First-principles data

- wurtzite-type AlN with zinc substituted on 8.33% and hafnium on 8.33% of the cation sites, (0001) film, in-plane biaxial strain +3%, a single quasi-random Al₄₀Zn₄Hf₄N₄₈ configuration: r2SCAN+rVV10 (remark: this method missed its lab check) kt² 19.6 %
- the reaction BHOC(CF3)(CHC(CF3)(O))* → BOC(CF3)(CHC(CF3)(O))* + H* on Ru(0001): harmonic transition-state theory on optB88-vdW//rev-vdW-DF2 (remark: the same calculation in rev-vdW-DF2 missed its lab check on barriers) 200 °C forward rate constant, log10(k/s⁻¹) 11.4, 300 °C forward rate constant, log10(k/s⁻¹) 11.7, 400 °C forward rate constant, log10(k/s⁻¹) 12.0, log10 of the reverse rate constant in s⁻¹ at 300 °C, per site at unit coverages 11.6
- a-InGaZnO (In:Ga:Zn = 5:1:6), O atom (neighbours Ga at 1.87 Å (which has 3 O), Zn at 2.00 Å (4 O), In at 2.22 Å (6 O); 2.89 Å from the defect) at an O vacancy (charge +1; the missing O was bonded to 1 In, 1 Ga and 1 Zn; nearest metals Ga at 1.8 Å, Zn at 2.1 Å, In at 2.4 Å, Zn at 3.3 Å and Zn at 3.8 Å): DFT-r2SCAN (remark: not checked against measurements; a learned potential made the glass; it may ionize in a larger cell; this form is never the stable one in HSE06) A_iso(¹⁷O) -65.2 MHz, oxygen-17 principal hyperfine parameter A of smallest magnitude -54.7 MHz, intermediate-magnitude ¹⁷O A-tensor principal component -55.1 MHz, largest-magnitude ¹⁷O A-tensor principal component -85.9 MHz
- gas-phase reaction SiCl2 → SiCl + Cl: ωB97M-V//PBE0-D3(BJ) reaction enthalpy for bond cleavage at 298 K 443.6 kJ mol⁻¹, Gibbs free energy of reaction at 298 K and 1 bar 408 kJ mol⁻¹, Gibbs free energy of reaction at 500 K and 1 bar 383 kJ mol⁻¹, Gibbs free energy of reaction at 700 K and 1 bar 358 kJ mol⁻¹
- a single Cu adatom on one layer of pseudomorphic Ta on Mo(110): DFT-PBEsol (remark: not checked against measurements; the added element's arrangement is assumed) minimum activation energy for surface diffusion by hopping 0.298 eV
- gaseous Nb(NtBu)F, name: (tert-butylimido)fluoroniobium: ωB97M-V//ωB97X-D3(BJ) (remark: not checked against measurements) vertical ionization energy 7.03 eV, adiabatic ionization energy 6.82 eV
- gadolinium-doped wurtzite GaN (33.3% of cation sites), (0001) film, in-plane biaxial strain +3%, a single quasi-random Ga₃₂Gd₁₆N₄₈ configuration: r2SCAN+rVV10 (remark: not checked against measurements) c-axis longitudinal acoustic velocity with piezoelectric stiffening 5.87 km s⁻¹
- gas-phase oxidative addition CoCp(CO) + HI → CoHCpI(CO): ωB97X-D3(BJ) I···H distance for the cleaved bond in the product 2.77 angstrom, MBO of the broken I–H bond in the product 0.03, newly formed Co–I bond distance in the product 2.49 angstrom, Co–I Mayer bond order in the product (new bond) 0.95, newly formed Co–H bond distance in the product 1.44 angstrom, Co–H Mayer bond order in the product (new bond) 0.81
- a-InGaZnO₄ (cooling rate 3 K/ps), O atom (bonded to 2 Ga and 1 Zn; 3.21 Å from the defect) at interstitial H (charge -1; as H on metal; nearest metals Ga at 1.6 Å, Zn at 1.8 Å, Zn at 2.5 Å, Ga at 2.6 Å and Zn at 2.7 Å): DFT-r2SCAN (remark: not checked against measurements; a learned potential made the glass; usually not the lowest form at this charge; without the cell's charged background, about 0.2 eV higher per unit of positive charge; with the core hole its sign may differ) initial-state O 1s core-level binding energy shift relative to the O average in the defect-free film -0.33 eV, defect-induced initial-state shift in the O 1s binding energy of the same atom -0.15 eV
- bimolecular gas-phase addition step H₂ + WO₂Cl₂ → WH(O)(OH)Cl₂: r2SCAN-D4//ωB97X-D3(BJ) (remark: not checked against measurements) singlet TS enthalpy relative to isolated reactants (T = 298 K) 144.0 kJ mol⁻¹
- bare Pnma-NiSi(010) (shortest cell edge along b), O atom (bonded to N, and to Si of the surface) of intact adsorbed Co(CO)3(NO), adsorbate coverage of 0.89 per nm²: r2SCAN on r2SCAN+rVV10 geometries (remark: the thin slab distorts; the surface is metastable, as it has a lower form; partly dissociated, with a bond stretched by over 18%; a bond of the surface opens) ground-state Bader charge of O -0.97 e, O Bader charge (core-hole state, incl. hole charge) -0.63 e, core-hole-induced increase in the adsorbate's Bader electron count (overestimates CT) 0.67
- Rh–Pd pair (neutral atoms, isolated), spin-polarized (unrestricted), lowest state found: scalar-relativistic LDA (remark: unlike r2SCAN's) 2M_S at R = 0.7 Å 3, 2M_S at R = 0.8 Å 3
- Ag–Lu pair (neutral atoms, isolated), lowest-energy electronic solution found, interaction potential in units of the bare nucleus–nucleus Coulomb energy: scalar-relativistic r2SCAN (remark: not checked against measurements) φ(r = 0.4 Å) 0.0626, φ(r = 0.45 Å) 0.0488, φ(r = 0.5 Å) 0.0381, φ(r = 0.6 Å) 0.0243, φ(r = 0.7 Å) 0.0161, φ(r = 0.8 Å) 0.0107
- TiO₂ in the rutile structure, (101)-oriented film under +0.5% biaxial strain, space group P1: r2SCAN+rVV10 (remark: not checked against measurements; its symmetry isn't settled) average bond length d_av of Ti 1.957 angstrom, minimum bond length around Ti 1.931 angstrom, effective number of nearest neighbors around Ti 6, maximum deviation of titanium from its ideal crystallographic position 0.02 angstrom, maximum deviation of oxygen from its ideal crystallographic position 0.01 angstrom
- bilayer of WSSe (S-W-Se from the bottom) on MoSSe (S-Mo-Se from the bottom) in AbA BcB stacking, bottom-up stacking notation, uppercase anions, strained into a commensurate 1×1 cell: HSE06 on r2SCAN+rVV10 geometries (remark: not checked against measurements) valence band maximum at the Γ point with respect to the top-surface vacuum level -4.863 eV, share of the VBM partial charge density in layer 1 from the bottom 74 %, share of the VBM partial charge density in layer 2 from the bottom 26 %, conduction band edge at K with respect to the vacuum level above the slab -3.261 eV, layer-resolved CBM weight (layer 1, numbered bottom to top) 0.00 %, layer-resolved CBM weight (layer 2, numbered bottom to top) 100 %
- formation of [Cu(C₆H₄N₃)(H₂O)₄]⁺ from [Cu(H₂O)₆]²⁺ and C₆H₄N₃⁻ with release of 2 H₂O in aqueous solution, ligand, in any protonation state: benzotriazole: ωB97M-V/SMD//B3LYP-D4 with 12 explicit outer waters (remark: this method missed its lab check; the method's mean absolute error on like measurements is 1.8 log units) binding constant expressed as log10 K at 25 °C 6.2, standard reaction free energy ΔG° at 25 °C -35.5 kJ mol⁻¹